Computed values

Calculations on the (010) facet of PdPtSi₂ (space group #26) (thickness t = 12.0 Å) with GGA-PBE yield an electron work function of 4.65 eV.
Calculations on the (100) surface of Mn2AlB2 MAB phase (space group Cmmm) (4.3 Å film) with GGA-PBEsol yield an electron work function of 4.64 eV.
With r²SCAN, we obtain for the (010) surface of Mo3WSi8 (space group Immm) (3.9 Å film) an electron work function of 4.53 eV.
Calculations on the (001) facet of B32 sodium thallide (thickness t = 5.8 Å) with GGA-PBE yield an electron work function of 2.86 eV.